Computed values

BaB2S6 [Cmce] by r²SCAN shifted to the HSE06 gap → na(589 nm) 2.34, RI at 589 nm (along b) 2.28, refractive index along the c axis at 589 nm 2.26
Ca2CeHfAs4 [P2/m] by r²SCAN shifted to the HSE06 gap → RI (long-wavelength limit) 4.20, high-frequency relative permittivity 17.6, n(589 nm) 3.25, zero-frequency electronic birefringence Δn(0) 0.634, birefringence at a wavelength of 589 nm 0.227, direct absorption onset at α = 1 μm⁻¹ 0.71 eV
Na5AgCl6 [C2/m] by r2SCAN meta-GGA → valence-band separation Ev1 − Ev2 0.01 eV
Br₆PbPt [C2/c] by r²SCAN+rVV10 → density of states effective mass for electrons 2.2 m_0, Nc at 300 K 8e+19 per cm³, energy difference between the first and second conduction bands 0.02 eV, effective mass of a hole (m*h) 5.0 m_0, density of states effective mass of holes 9.4 m_0, Nv at 300 K 7.3e+20 per cm³
CaIn₂Sb₂ [R-3m], Sb-121 Moessbauer spectrometry by r²SCAN+rVV10 → Sb Mössbauer shift δ (w.r.t. InSb) 0.85 mm/s, nuclear quadrupole coupling constant of antimony 3.85 mm/s, Sb-site Vzz -8.78 ×10²¹ V/m², ηQ(Sb) 0.00
BaNiSr₃ [Pm-3m] by r2SCAN meta-GGA → DOS at the Fermi level 0.69 per eV per atom
B₄MoNbTa₂ [Amm2] by r2SCAN meta-GGA → C44 239 GPa, C55 205 GPa, C66 263 GPa
Hf4AlAsN2 [P-6m2] by r2SCAN meta-GGA → ħω_p 3.33 eV, vF,rms 4.74 ×10⁵ m/s, product of resistivity and mean free path 21.7 ×10⁻¹⁶ Ω m², lowest plasma frequency ωp 2.79 eV, largest principal plasma frequency 3.57 eV, ρλ product along the best axis 19.6 ×10⁻¹⁶ Ω m²
Ge₃La₃Pd₂ [Cmcm] by r2SCAN meta-GGA → DOS at the Fermi level 0.43 per eV per atom
GaC5NH5I3 [P-1] by r²SCAN+rVV10 → N-site Vzz -3.82 ×10²¹ V/m², ηQ(N) 0.22, magnitude of the N quadrupole coupling constant 1.89 MHz, highest NQR transition frequency for N 1.52 MHz, Ga-site Vzz -1.15 ×10²¹ V/m², ηQ(Ga) 0.26
NaAgCaCl4 [Imma] by r²SCAN+rVV10 → Ca-site Vzz -1.12 ×10²¹ V/m², ηQ(Ca) 0.98, magnitude of the Ca quadrupole coupling constant 1.11 MHz, highest NQR transition frequency for Ca 0.213 MHz
C₃Sc₂V₂ [C2/m] by r2SCAN meta-GGA → V/N 12.3 A^3/atom